First-principles data

| formula | space group | method | result |
|---|---|---|---|
| C$_{14}$H$_{12}$BrClOS | P1, triclinic | HSE06 | calculated minimum direct energy gap 4.52 eV; calculated band gap including spin-orbit coupling 4.47 eV |
| C$_{13}$H$_{17}$ClN$_{4}$O | P-1, triclinic | HSE06 | calculated minimum direct energy gap 3.55 eV; calculated band gap including spin-orbit coupling 3.53 eV |
| C30H24CoN4O8 | P-1 | HSE06 | calculated minimum direct energy gap 3.31 eV |
| CsNaZrSe$_{3}$ | Cmcm, orthorhombic | HSE06 | calculated minimum direct energy gap 2.30 eV; calculated band gap including spin-orbit coupling 2.22 eV |
| KMnTeO$_{6}$ | P312, trigonal | HSE06 | calculated minimum direct energy gap 1.21 eV; calculated band gap including spin-orbit coupling 1.20 eV |
| Cs$_{2}$CuHgF$_{6}$ | I4/mmm, tetragonal | HSE06 | calculated minimum direct energy gap 4.28 eV; calculated band gap including spin-orbit coupling 4.05 eV |
| CsKMgCl$_{4}$ | P2$_{1}$/m, monoclinic | HSE06 | calculated minimum direct energy gap 6.42 eV; calculated band gap including spin-orbit coupling 6.38 eV |
| Gd$_{2}$OSe$_{2}$ | Pnma, orthorhombic | HSE06 | calculated minimum direct energy gap 2.50 eV |